Simulation summary

- CaMgPb (space group Pnma): r²SCAN Ca 3d contribution to N(E_F) in states per eV per Ca atom 0.051, Pb 6s contribution to N(E_F) in states per eV per Pb atom 0.002, Pb 6p contribution to N(E_F) in states per eV per Pb atom 0.023
- Ba₂Mg₁₅Ag₂ (space group R-3m): r²SCAN reflectance at 450 nm 73 %, reflectance at 550 nm 76 %, reflectance at 633 nm 76 %, reflectance at 650 nm 75 %
- Ca5Cu2Cd (space group I4/mcm): r²SCAN (remark: metallic, and in good metals electrons carry most of the heat) bulk modulus divided by modulus of rigidity 2.11, longitudinal sound velocity v_L 3.97 km s⁻¹, transverse sound velocity 2.14 km s⁻¹, v_m 2.39 km s⁻¹, θ_Debye 232 K, minimum phonon thermal conductivity 0.49 W m-1 K-1
- Zr₈C₃Bi₂N₃ (space group P-3m1): r²SCAN DOS at the Fermi level (SOC included) 0.37 per eV per atom
- LiVCoGa (space group F-43m): HSE06 calculated direct gap E_g^dir 1.35 eV, calculated band gap including spin-orbit coupling 1.33 eV
- AcFeHfO₅ (space group C2/c): r²SCAN+U enthalpy of formation -3.19 eV atom⁻¹
- Sc2NiIrAl4 (space group Amm2): r²SCAN shear elastic modulus 62.5 GPa, modulus of elasticity 160 GPa, Poisson coefficient 0.28, mass density 5.64 g/cm^3, incompressibility K 119 GPa, Ranganathan–Ostoja-Starzewski anisotropy index 0.64
- cubic Laves phase YPt₂: r²SCAN nearest-neighbour spacing d(Pt–Pt) 2.70 Å, d_NN(Y–Pt) 3.17 Å
- Rb2Y2HfSe6 (space group C2/m): HSE06 calculated energy band gap 2.40 eV
- C₁₁H₁₆Cl₂HgN₄ (space group P-1): r²SCAN+rVV10 hole mass m_h at 18 degrees from [110] 19 m₀, hole mass m_h at 11 degrees from [1−10] 20 m₀, effective hole mass along a direction tilted 17° from the normal to the a–b plane 37 m₀
- BaMg2CrH8 (space group P-3m1): r²SCAN net spin moment 0.17 μB/atom
- Ni₂Pd₃O₈ (space group C2/m): r²SCAN+U Bader volume averaged over Ni sites 9.8 Å3, Bader volume averaged over Pd sites 10.8 Å3, Bader volume averaged over O sites 11.3 Å3